Simulation summary

Within r²SCAN+rVV10, C2H2 adsorbed on α-cristobalite SiO2(101) with 2.4 × 10¹⁴ OSiMe3 and 2.4 × 10¹⁴ OH per cm² (coverage 0.61 per nm², reacted: C3H5 (with CH3 from the surface, on Si)) (remark: not checked against measurements; one of several forms of this termination; other products may be lower) is found to have an energy of reactive adsorption from the gas phase, negative for exothermic adsorption of -2.02 eV.
Within rev-vdW-DF2//r²SCAN+rVV10, Si(100)-(2×1) with one H on each dimer atom and adsorbed Cl2 (coverage 0.85 per nm², reacted: split into 2 × Cl (on Si), 1 Cl-Cl bond opened) (remark: not checked against measurements; other products may be lower) is found to have an energy of reactive adsorption from the gas phase, negative for exothermic adsorption of -3.39 eV.